Computed values

According to LDA, CaMgLa4Zn6 in I4/mmm has a volume of 22 Å³ per atom.

According to HSE06, a neutral Tl vacancy in CaTl2Br4 in P-1 (35-atom cell) has a theoretical widest gap near the Fermi level of 4.099 eV and a theoretical gap between filled and empty levels of 0.000 eV.

At the r2SCAN+SOC level, the (110) surface of MgNbPt2 in P4/mmm (6.1 Å film) shows a density of states within about 0.2 eV of the Fermi level of 0.520 states/eV per atom.

According to LDA, NaAgF2 in R-3m (remark: doubtful) has a hole mass (harmonic mean over directions) of 1.343 m_e.

At the WC level, the (11-20) face of Ba2H3I in P-3m1 (4.4 Å thin film) (remark: doubtful: it includes the strain energy of another functional's geometry) shows a surface energy of 0.4 J/m².

At the rMS-RPBEl level, Ta3Ti2Si4 in P21/c shows a density of states within about 0.4 eV of the Fermi level of 0.417 states/eV per atom.

According to HISS, the (110) face of PdRb2F3Cl in Amm2 (7.1 Å thin film) has an electron affinity of 1.8 eV.

At the r2SCAN+SOC level, the (10-11) face of Ru6MoW in P-3m1 (8.3 Å thin film) shows a density of states within about 0.2 eV of the Fermi level of 1.028 states/eV per atom.

According to r2SCAN, the (11-20) face of AgLuTe2 in P-3m1 (10.6 Å thin film) has an ionization potential of 5.3 eV.

According to HSE06, silver substituting for palladium (AgPd) (site 1 of 2) in AuPd5Sr8 in I-4 (dopant: Ag, 5%) has a density of states within about 0.4 eV of the Fermi level of 0.409 states/eV per atom.

At the HISS level, a (101) surface slab of ZnW4Ta5 (~13 Å thick ({510} of the parent cubic lattice)) shows a theoretical band gap of 0.0 eV.

According to SG4, the (11-20) face of In4PSb3 in R3m (11.2 Å thin film) has an ionization potential of 4.5 eV.

At the r2SCAN+D3(BJ)+SOC level, a neutral Sn vacancy in Cs2SnBr4I2 in I4/mmm (36-atom cell, from the pure elements) (remark: doubtful: it includes the strain energy of another functional's geometry) shows a formation energy of 4.1 eV.

At the HSE06 level, NiLi2O3 in C2/m shows a theoretical widest gap near the Fermi level of 2.971 eV and a theoretical gap between filled and empty levels of 2.971 eV.

At the WC level, a neutral Al-on-Y antisite in YSc2Al in P4/mmm (32-atom cell, from the pure elements) (remark: doubtful: it includes the strain energy of another functional's geometry) shows a formation energy of 0.1 eV.

According to LDA, the (11-20) face of AlGa2BAs4 in R3m (3.9 Å thin film) has a theoretical smallest direct gap of 1.716 eV.

According to SCAN+rVV10, rock-salt ZrC in Fm-3m has a density of states within about 0.4 eV of the Fermi level of 0.138 states/eV per atom.

At the HSE06 level, GaMgPd4Y6 in I4/mmm shows a theoretical band gap of 0.0 eV.

At the HSE06 level, a neutral F vacancy (next to 2 Ca, 8 F, 1 Na and 1 Y) in NaCaYF6 in P3 (27-atom cell, from the pure elements) shows a formation energy of 6.8 eV.

At the EV93 level, As substituting for O (site 1 of 2) in Cu4O3 in I41/amd (1 in 12) shows a density of states within about 0.4 eV of the Fermi level of 0.315 states/eV per atom, a spin polarisation near the Fermi level of -7.23 %, a net spin moment of the cell of 2.889 μB and a largest spin moment on one atom of 0.427 μB.

At the HSE06 level, aluminum substituting for zinc (AlZn) (site 4 of 7) in Zn7CdS8 in Pm (substitution level 1/14) shows a theoretical gap between filled and empty levels of 0.000 eV.

At the TM level, a (100) surface slab of InPt4 (~9 Å slab cut parallel to {310} of the cubic parent structure, with Ir occupying the outermost Pt sites) shows a density of states within about 0.2 eV of the Fermi level of 1.249 states/eV per atom.

According to optPBE-vdW, the (11-20) face of AlPd2Sr in R-3m (8.7 Å thin film) has a work function of 3.8 eV.

At the PBEsol level, Sc8Co6GaGe in I4/mmm shows a density of states within about 0.4 eV of the Fermi level of 0.557 states/eV per atom, a spin polarisation near the Fermi level of 9.32 %, a largest spin moment on one atom of 0.470 μB and an energy of mixing from Sc4Co3Ga and Sc4Co3Ge in the P4/mmm structure of -4.212 meV/atom.